DFT results

Task: estimate the r2SCAN result for Cu3TaSe3S (R3m).
Answer: density 5.98 g cm⁻³, energy above the convex hull of competing phases -1 meV atom⁻¹ and cohesion energy 4.40 eV per atom

Q: What does r²SCAN+rVV10 give for K2CuAs (potassium copper arsenide) (Cmcm)?
A: The density is 3.32 g cm⁻³, the energy above the convex hull of competing phases is -27 meV atom⁻¹ and the cohesion energy is 2.70 eV per atom.

Task: estimate the r²SCAN+U result for TlCrAsO6 (C2).
Answer: density 7.08 g cm⁻³ and energy above the convex hull of competing phases 15 meV atom⁻¹

Task: estimate the HSE06 result for La2PbO (lanthanum lead oxide) (P4/nmm).
Answer: density 7.77 g cm⁻³ and energy above the convex hull of competing phases 10 meV atom⁻¹

Q: What does r2SCAN give for karrooite (MgTi2O5) (Cmcm)?
A: The density is 3.66 g cm⁻³, the energy above the convex hull of competing phases is -2 meV atom⁻¹ and the cohesion energy is 6.44 eV per atom.
In the lab, MgTi2O5 (Cmcm) shows a density of 3.58 g/cm³.

Q: What does optB86b-vdW give for orthorhombic germanium monosulfide (Pnma)?
A: The density is 4.20 g cm⁻³ and the energy above the convex hull of competing phases is -77 meV atom⁻¹.
Experimentally, GeS (Pnma) has a density of 4.24 g/cm³ (single crystal, 298 K).

Q: What does PBEsol give for Sr2Rh12Sn7 (P-6)?
A: The density is 9.74 g cm⁻³, the energy above the convex hull of competing phases is 46 meV atom⁻¹ and the total DOS at the Fermi energy is 0.63 per eV per atom.

Task: estimate the r²SCAN+rVV10 result for L12-ordered CoPt3.
Answer: density 18.66 g cm⁻³, energy above the convex hull of competing phases -2 meV atom⁻¹, cohesion energy 5.97 eV per atom and total DOS at the Fermi energy 0.79 per eV per atom

Task: estimate the r2SCAN result for La3Os2O10 (lanthanum osmium oxide) (C2/m).
Answer: density 8.04 g cm⁻³, energy above the convex hull of competing phases -32 meV atom⁻¹ and cohesion energy 6.30 eV per atom

Q: What does r2SCAN give for gallium vanadate (P2/c)?
A: The density is 5.31 g cm⁻³, the energy above the convex hull of competing phases is 40 meV atom⁻¹ and the cohesion energy is 5.44 eV per atom.

Task: estimate the r2SCAN result for MgAg4In (C2/m).
Answer: density 8.68 g cm⁻³, energy above the convex hull of competing phases 8 meV atom⁻¹ and total DOS at the Fermi energy 0.25 per eV per atom

Q: What does r2SCAN give for NaInTi(PO4)2(SO4) (Cc)?
A: The density is 3.29 g cm⁻³, the energy above the convex hull of competing phases is 41 meV atom⁻¹ and the cohesion energy is 5.19 eV per atom.

Task: estimate the HSE06 result for NdZn3P3 (P63/mmc).
Answer: density 5.06 g cm⁻³ and energy above the convex hull of competing phases -22 meV atom⁻¹

Task: estimate the r2SCAN result for ordered Mg0.5Hg0.5Te (R3m).
Answer: density 5.74 g cm⁻³ and energy above the convex hull of competing phases 10 meV atom⁻¹

Q: What does r2SCAN give for Ga2AlN3 (Cmc21)?
A: The density is 5.22 g cm⁻³, the energy above the convex hull of competing phases is 1 meV atom⁻¹ and the cohesion energy is 4.92 eV per atom.

Task: estimate the r2SCAN result for BaMg4Si3 (P4/mmm).
Answer: density 2.90 g cm⁻³, energy above the convex hull of competing phases -11 meV atom⁻¹, cohesion energy 3.20 eV per atom and total DOS at the Fermi energy 0.11 per eV per atom

Task: estimate the r2SCAN result for NbCoSi (niobium cobalt silicide) (Pnma).
Answer: density 7.56 g cm⁻³, energy above the convex hull of competing phases -91 meV atom⁻¹, cohesion energy 5.95 eV per atom and total DOS at the Fermi energy 0.25 per eV per atom

Task: estimate the r²SCAN+rVV10 result for Ba2P6O17 (P2_1).
Answer: density 3.52 g cm⁻³, energy above the convex hull of competing phases -3 meV atom⁻¹ and cohesion energy 5.58 eV per atom

Q: What does r2SCAN give for TmAcO3 (Pnma)?
A: The density is 9.57 g cm⁻³ and the energy above the convex hull of competing phases is -34 meV atom⁻¹.

Task: estimate the r2SCAN result for CaPdGe (calcium palladium germanide) (Pnma).
Answer: density 6.12 g cm⁻³, energy above the convex hull of competing phases 27 meV atom⁻¹, cohesion energy 4.16 eV per atom and total DOS at the Fermi energy 0.48 per eV per atom

Task: estimate the r2SCAN result for LuY3N4 (Cmmm).
Answer: density 7.21 g cm⁻³, energy above the convex hull of competing phases 8 meV atom⁻¹ and cohesion energy 6.46 eV per atom

Task: estimate the r2SCAN result for K2Ca2Si2O7 (C2/m).
Answer: density 2.86 g cm⁻³, energy above the convex hull of competing phases -7 meV atom⁻¹ and cohesion energy 5.67 eV per atom

Q: What does r2SCAN give for silver(II) hexafluoroantimonate (P-1)?
A: The density is 4.43 g cm⁻³, the energy above the convex hull of competing phases is -15 meV atom⁻¹ and the cohesion energy is 3.47 eV per atom.

Q: What does r2SCAN give for PdAu2Ga3 (Pmc21)?
A: The density is 11.72 g cm⁻³, the energy above the convex hull of competing phases is 30 meV atom⁻¹, the cohesion energy is 3.58 eV per atom and the total DOS at the Fermi energy is 0.21 per eV per atom.

Task: estimate the r2SCAN result for the Fe-Pd compound Fe3Pd4 (I4/mmm).
Answer: density 10.14 g cm⁻³, energy above the convex hull of competing phases 7 meV atom⁻¹, cohesion energy 4.48 eV per atom and total DOS at the Fermi energy 0.61 per eV per atom

Q: What does r²SCAN+U give for Na2Ni3(PO4)2(OH)2 (C2/m)?
A: The density is 3.82 g cm⁻³ and the energy above the convex hull of competing phases is -7 meV atom⁻¹.

Q: What does r2SCAN give for MgSc2S3 (magnesium scandium sulfide) (P-3m1)?
A: The density is 3.28 g cm⁻³, the energy above the convex hull of competing phases is 23 meV atom⁻¹, the cohesion energy is 5.06 eV per atom and the total DOS at the Fermi energy is 0.35 per eV per atom.

Q: What does r²SCAN+rVV10 give for the Ca-Mg-Bi compound CaMgBi (P4/nmm)?
A: The density is 5.33 g cm⁻³, the energy above the convex hull of competing phases is 167 meV atom⁻¹, the cohesion energy is 2.77 eV per atom and the total DOS at the Fermi energy is 0.46 per eV per atom.

Q: What does r2SCAN give for Y6RuO12 (yttrium ruthenium oxide) (R-3)?
A: The density is 5.38 g cm⁻³, the energy above the convex hull of competing phases is 15 meV atom⁻¹ and the cohesion energy is 6.70 eV per atom.

Task: estimate the r2SCAN result for Na2SrCl4 (sodium strontium chloride) (Cmcm).
Answer: density 2.63 g cm⁻³, energy above the convex hull of competing phases 26 meV atom⁻¹ and cohesion energy 3.70 eV per atom

Q: What does r2SCAN give for ThRu3Si2 (P6/mmm)?
A: The density is 10.00 g cm⁻³, the energy above the convex hull of competing phases is 56 meV atom⁻¹, the cohesion energy is 6.46 eV per atom and the total DOS at the Fermi energy is 0.53 per eV per atom.

Task: estimate the r2SCAN result for Mn3NiP2 (P-62m).
Answer: density 6.40 g cm⁻³, energy above the convex hull of competing phases 20 meV atom⁻¹, cohesion energy 4.11 eV per atom and total DOS at the Fermi energy 0.36 per eV per atom